{"formula": "Ge", "xc": "DFT-PBE", "H_V (empirical estimate) [GPa]": 6.678, "longitudinal wave velocity of the polycrystalline aggregate [km s⁻¹]": 4.844, "polycrystalline shear wave velocity [km s⁻¹]": 2.958, "θ_D from the mean sound velocity [K]": 337.8, "observed": "Vickers hardness = 780 kgf/mm² (diamond), longitudinal speed of sound = 5400 m/s (low frequency), transverse speed of sound = 3.2 km/s (cubic), Debye temperature = 374 K (diamond, 300 K)"}